CsSrI3 in Cmcm by r²SCAN+rVV10 -> number of 5p electrons per cesium atom in filled states 6.0, DOS-weighted average of E − E_VBM over occupied Cs 5p states -7.06 eV, number of 5p electrons per iodine atom in filled states 5.7, DOS-weighted average of E − E_VBM over occupied I 5p states -0.90 eV
Fr4Tl5As in I4 by r2SCAN -> number of 4p electrons per arsenic atom in filled states 3.7, DOS-weighted average of E − E_VBM over occupied As 4p states -2.11 eV
KBa3TaO6 in R-3c by r2SCAN -> number of 2p electrons per oxygen atom in filled states 5.2, DOS-weighted average of E − E_VBM over occupied O 2p states -1.29 eV
K3LiTh2O6 in C2/m by r2SCAN -> number of 2p electrons per oxygen atom in filled states 4.9, DOS-weighted average of E − E_VBM over occupied O 2p states -1.13 eV
NaTl3(SeO4)2 in P-3m1 by r2SCAN -> number of 2p electrons per oxygen atom in filled states 4.9, DOS-weighted average of E − E_VBM over occupied O 2p states -2.41 eV
V2Mn2Ga in I4mm by r2SCAN -> number of 3d electrons per vanadium atom in filled states 3.9, occupied V 3d band center relative to the Fermi level -1.78 eV, number of 3d electrons per manganese atom in filled states 5.7, occupied Mn 3d band center relative to the Fermi level -2.64 eV, number of 4s electrons per gallium atom in filled states 1.2, occupied Ga 4s band center relative to the Fermi level -7.15 eV
FeSeCl7 in P1 by r²SCAN+U+rVV10 -> number of 3d electrons per iron atom in filled states 5.8, DOS-weighted average of E − E_VBM over occupied Fe 3d states -5.06 eV, number of 4p electrons per selenium atom in filled states 2.9, number of 3p electrons per chlorine atom in filled states 5.3, DOS-weighted average of E − E_VBM over occupied Cl 3p states -1.62 eV
Ba2Au2Sn in C2/c by r2SCAN -> number of 5p electrons per tin atom in filled states 3.8, occupied Sn 5p band center relative to the Fermi level -1.90 eV
CuVS3 in Pnma by r2SCAN -> number of 3d electrons per copper atom in filled states 9.5, DOS-weighted average of E − E_VBM over occupied Cu 3d states -2.88 eV, number of 3d electrons per vanadium atom in filled states 3.7, DOS-weighted average of E − E_VBM over occupied V 3d states -2.89 eV, number of 3p electrons per sulfur atom in filled states 4.5, DOS-weighted average of E − E_VBM over occupied S 3p states -3.36 eV
RbTlMn2Br6 in C2/c by r²SCAN+U+rVV10 -> number of 4p electrons per rubidium atom in filled states 6.0, DOS-weighted average of E − E_VBM over occupied Rb 4p states -10.09 eV, number of 6s electrons per thallium atom in filled states 2.0, DOS-weighted average of E − E_VBM over occupied Tl 6s states -3.44 eV, number of 6p electrons per thallium atom in filled states 0.9, number of 3d electrons per manganese atom in filled states 5.2
La3Ir7Ge2 in R-3m by r2SCAN -> number of 5d electrons per lanthanum atom in filled states 2.2, occupied La 5d band center relative to the Fermi level -2.98 eV, number of 4f electrons per lanthanum atom in filled states 0.2, occupied La 4f band center relative to the Fermi level -2.08 eV, number of 5d electrons per iridium atom in filled states 8.0, occupied Ir 5d band center relative to the Fermi level -2.94 eV
BaAl3Ge2 in C2/m by r2SCAN -> number of 4p electrons per germanium atom in filled states 3.3, occupied Ge 4p band center relative to the Fermi level -2.96 eV
Gd(IO3)3 in P21/c by r2SCAN -> number of 5d electrons per gadolinium atom in filled states 1.1, DOS-weighted average of E − E_VBM over occupied Gd 5d states -3.10 eV, number of 4f electrons per gadolinium atom in filled states 7.1, DOS-weighted average of E − E_VBM over occupied Gd 4f states -2.46 eV, number of 5p electrons per iodine atom in filled states 2.2, DOS-weighted average of E − E_VBM over occupied I 5p states -4.92 eV
ScTiCoRu in P4mm by r2SCAN -> number of 4d electrons per ruthenium atom in filled states 7.5, occupied Ru 4d band center relative to the Fermi level -2.56 eV
BiCoPtO6 in P-31c by r²SCAN+U -> number of 6s electrons per bismuth atom in filled states 1.4, occupied Bi 6s band center relative to the Fermi level -9.23 eV, number of 6p electrons per bismuth atom in filled states 1.1, occupied Bi 6p band center relative to the Fermi level -5.06 eV, number of 3d electrons per cobalt atom in filled states 7.1, occupied Co 3d band center relative to the Fermi level -2.59 eV
CePr3Pm2N6 in C2/m by r2SCAN -> number of 5d electrons per promethium atom in filled states 1.5, occupied Pm 5d band center relative to the Fermi level -2.67 eV, number of 2p electrons per nitrogen atom in filled states 4.0, occupied N 2p band center relative to the Fermi level -2.59 eV
Ca2(SO4)2·H2O in P31 by r2SCAN -> number of 1s electrons per hydrogen atom in filled states 0.3, DOS-weighted average of E − E_VBM over occupied H 1s states -6.14 eV, number of 3p electrons per sulfur atom in filled states 1.2, DOS-weighted average of E − E_VBM over occupied S 3p states -5.91 eV, number of 2p electrons per oxygen atom in filled states 5.0, DOS-weighted average of E − E_VBM over occupied O 2p states -2.63 eV
Cs2Li2SiO4 in P-1 by r2SCAN -> number of 5p electrons per cesium atom in filled states 5.9, DOS-weighted average of E − E_VBM over occupied Cs 5p states -7.49 eV, number of 3p electrons per silicon atom in filled states 0.9, DOS-weighted average of E − E_VBM over occupied Si 3p states -3.29 eV, number of 2p electrons per oxygen atom in filled states 5.3, DOS-weighted average of E − E_VBM over occupied O 2p states -1.78 eV
HgB12H12 in C2/c by r2SCAN -> number of 5d electrons per mercury atom in filled states 9.9, DOS-weighted average of E − E_VBM over occupied Hg 5d states -5.95 eV, number of 2p electrons per boron atom in filled states 2.4, DOS-weighted average of E − E_VBM over occupied B 2p states -2.88 eV, number of 1s electrons per hydrogen atom in filled states 0.9, DOS-weighted average of E − E_VBM over occupied H 1s states -2.94 eV
C13H8N2OTe in C2 by r²SCAN+rVV10 -> number of 2p electrons per carbon atom in filled states 2.7, DOS-weighted average of E − E_VBM over occupied C 2p states -4.96 eV, number of 1s electrons per hydrogen atom in filled states 0.7, DOS-weighted average of E − E_VBM over occupied H 1s states -5.91 eV, number of 2p electrons per oxygen atom in filled states 4.6, DOS-weighted average of E − E_VBM over occupied O 2p states -3.36 eV
Cs2RuCl5F in I4mm by r²SCAN+rVV10 -> number of 5p electrons per cesium atom in filled states 6.0, DOS-weighted average of E − E_VBM over occupied Cs 5p states -6.97 eV, number of 4d electrons per ruthenium atom in filled states 6.1, DOS-weighted average of E − E_VBM over occupied Ru 4d states -3.52 eV, number of 3p electrons per chlorine atom in filled states 5.5, DOS-weighted average of E − E_VBM over occupied Cl 3p states -2.66 eV
AuCrSnS3 in Cmcm by r2SCAN -> number of 5d electrons per gold atom in filled states 9.5, DOS-weighted average of E − E_VBM over occupied Au 5d states -4.12 eV, number of 3d electrons per chromium atom in filled states 4.7, DOS-weighted average of E − E_VBM over occupied Cr 3d states -2.66 eV, number of 5s electrons per tin atom in filled states 1.7, DOS-weighted average of E − E_VBM over occupied Sn 5s states -6.16 eV
LiTl2LuBr6 in P21/c by r²SCAN+rVV10 -> number of 4p electrons per bromine atom in filled states 5.4, DOS-weighted average of E − E_VBM over occupied Br 4p states -1.70 eV
Zr2FeCo in P4/mmm by r2SCAN -> number of 4d electrons per zirconium atom in filled states 3.2, occupied Zr 4d band center relative to the Fermi level -2.23 eV, number of 3d electrons per iron atom in filled states 6.9, occupied Fe 3d band center relative to the Fermi level -1.58 eV, number of 3d electrons per cobalt atom in filled states 7.8, occupied Co 3d band center relative to the Fermi level -2.31 eV